First-principles data

PBEsol on r2SCAN geometries predicts that Cd dissolved in niobium subnitride (Nb2N) in P-31m (chemical-potential range limited by precipitation of the pure elements or by vacancies forming spontaneously, without other compounds as competing phases) (remark: not checked against measurements) has an equilibrium interstitial diffusion activation energy Q in the Nb-rich limit, measured from its lowest-energy site of 5.64 eV and an equilibrium interstitial diffusion activation energy Q in the N-rich limit, measured from its lowest-energy site of 7.25 eV.

PBEsol on r2SCAN geometries predicts that Na dissolved in nickel disilicide (NiSi2) in Fm-3m (chemical-potential range limited by precipitation of the pure elements or by vacancies forming spontaneously, without other compounds as competing phases) (remark: not checked against measurements) has an equilibrium interstitial diffusion activation energy Q in the Ni-rich limit, measured from its lowest-energy site of 4.72 eV and an equilibrium interstitial diffusion activation energy Q in the Si-rich limit, measured from its lowest-energy site of 4.04 eV.

optB86b-vdW on r2SCAN geometries gives Ir dissolved in tungsten monocarbide (WC) in P-6m2 (chemical-potential range limited by precipitation of the pure elements or by vacancies forming spontaneously, without other compounds as competing phases) (remark: not checked against measurements) an equilibrium interstitial diffusion activation energy Q in the W-rich limit, measured from its lowest-energy site of 10.29 eV and an equilibrium interstitial diffusion activation energy Q in the C-rich limit, measured from its lowest-energy site of 10.78 eV.

r2SCAN predicts that Ge dissolved in trinickel silicide (Ni3Si) in Pm-3m (chemical-potential range limited by precipitation of the pure elements or by vacancies forming spontaneously, without other compounds as competing phases) (remark: not checked against measurements) has an equilibrium interstitial diffusion activation energy Q in the Ni-rich limit, measured from its lowest-energy site of 5.66 eV and an equilibrium interstitial diffusion activation energy Q in the Si-rich limit, measured from its lowest-energy site of 4.59 eV.

optB86b-vdW on r2SCAN geometries predicts that Ti dissolved in niobium(III) nitride (NbN) in P-6m2 (chemical-potential range limited by precipitation of the pure elements or by vacancies forming spontaneously, without other compounds as competing phases) (remark: not checked against measurements; this route is in doubt) has an equilibrium interstitial diffusion activation energy Q in the Nb-rich limit, measured from its lowest-energy site of 11.41 eV and an equilibrium interstitial diffusion activation energy Q in the N-rich limit, measured from its lowest-energy site of 14.08 eV.

r2SCAN predicts that dissolved Re in Pd2Si in P-62m (rich limits set by the pure elements or spontaneous vacancies, ignoring other compounds) (remark: not checked against measurements; this route is in doubt) has an equilibrium interstitial diffusion activation energy Q in the Pd-rich limit, measured from its lowest-energy site of 2.93 eV and an equilibrium interstitial diffusion activation energy Q in the Si-rich limit, measured from its lowest-energy site of 3.97 eV.

PBEsol on r2SCAN geometries gives V dissolved in zirconium(III) nitride (ZrN) in Fm-3m (chemical-potential range limited by precipitation of the pure elements or by vacancies forming spontaneously, without other compounds as competing phases) (remark: not checked against measurements) an equilibrium interstitial diffusion activation energy Q in the Zr-rich limit, measured from its lowest-energy site of 6.65 eV and an equilibrium interstitial diffusion activation energy Q in the N-rich limit, measured from its lowest-energy site of 9.62 eV.

RPBE on r2SCAN geometries predicts that Mg dissolved in zirconium(IV) carbide (ZrC) in Fm-3m (chemical-potential range limited by precipitation of the pure elements or by vacancies forming spontaneously, without other compounds as competing phases) (remark: not checked against measurements) has an equilibrium interstitial diffusion activation energy Q in the Zr-rich limit, measured from its lowest-energy site of 4.85 eV and an equilibrium interstitial diffusion activation energy Q in the C-rich limit, measured from its lowest-energy site of 5.72 eV.

PBEsol on r2SCAN geometries predicts that Ga dissolved in tantalum(IV) carbide (TaC) in Fm-3m (chemical-potential range limited by precipitation of the pure elements or by vacancies forming spontaneously, without other compounds as competing phases) (remark: not checked against measurements) has an equilibrium interstitial diffusion activation energy Q in the Ta-rich limit, measured from its lowest-energy site of 8.56 eV and an equilibrium interstitial diffusion activation energy Q in the C-rich limit, measured from its lowest-energy site of 8.99 eV.

PBEsol on r2SCAN geometries predicts that dissolved Ga in RhSi in Pnma (rich limits set by the pure elements or spontaneous vacancies, ignoring other compounds) (remark: not checked against measurements) has an equilibrium interstitial diffusion activation energy Q in the Rh-rich limit, measured from its lowest-energy site of 4.10 eV and an equilibrium interstitial diffusion activation energy Q in the Si-rich limit, measured from its lowest-energy site of 2.45 eV.

r2SCAN predicts that Mg dissolved in dinickel silicide (Ni2Si) in Pnma (chemical-potential range limited by precipitation of the pure elements or by vacancies forming spontaneously, without other compounds as competing phases) (remark: not checked against measurements; the whole cell distorts, so it may depend on the cell's size; this route is in doubt) has an equilibrium interstitial diffusion activation energy Q in the Ni-rich limit, measured from its lowest-energy site of 5.66 eV and an equilibrium interstitial diffusion activation energy Q in the Si-rich limit, measured from its lowest-energy site of 4.81 eV.

r2SCAN predicts that Mn dissolved in tantalum(III) nitride (TaN) in P-62m (chemical-potential range limited by precipitation of the pure elements or by vacancies forming spontaneously, without other compounds as competing phases) (remark: not checked against measurements; may not be converged with the cell's size; this route is in doubt) has an equilibrium interstitial diffusion activation energy Q in the Ta-rich limit, measured from its lowest-energy site of 7.14 eV and an equilibrium interstitial diffusion activation energy Q in the N-rich limit, measured from its lowest-energy site of 9.84 eV.